DFT results

r²SCAN+rVV10 predicts that a GaS homobilayer, both layers in the same orientation, stacked AbbA AbbA (with +2% biaxial strain applied, stacking notation starts at the bottom, capitals mark anions) (remark: not checked against measurements) has a stacking energy relative to AbbA BccB of 68.95 meV per unit cell and a d_int (distance between the layers' facing atomic planes) of 3.828 angstrom.